Simulation summary

## SiSe₂(110) slab [I4̄2d], d_slab = 12.1 Å
r²SCAN results
remark: doubtful: it includes the strain energy of another functional's geometry
surface energy per unit area: 0.52 J m-2

## manganese iron telluride MnFeTe₂ [P3̄m1], (112̄0) facet, d_slab = 4.1 Å
GGA-PBEsol results
surface energy per unit area: 0.61 J m-2

## sodium lithium aluminum oxide NaLiAl₂O₄ [C2/m], (010) facet, d_slab = 5.7 Å
GGA-PBE results
remark: doubtful: it includes the strain energy of another functional's geometry
surface energy per unit area: 1.35 J m-2

## lithium silver aluminum nitride Li₂AgAlN₂ [Pmn2₁], (100) facet, d_slab = 4.8 Å
PET-OMat-S (machine-learned potential) results
remark: doubtful: the cells may differ in a second way, such as a distortion that only some of them made, so their differences needn't come from the stated change
surface energy per unit area: 0.99 J m-2

## VSiC2 [R3m], (11-20) surface, 9.2 Å film
GGA-PBEsol results
surface energy per unit area: 2.32 J m-2

## Fe-Pt-Ni compound FePt₂Ni [Pmmm], (110) facet, d_slab = 6.5 Å
PET-OMat-S (machine-learned potential) results
surface energy per unit area: 1.73 J m-2

## barium platinum hydride Ba₂PtH₆ [Cmce], (110) facet, d_slab = 5.4 Å
AM05 results
surface energy per unit area: 0.52 J m-2

## GeSiO₄(001) slab [P2₁], d_slab = 14.3 Å
MACE-MPA-0 (machine-learned potential) results
surface energy per unit area: 1.39 J m-2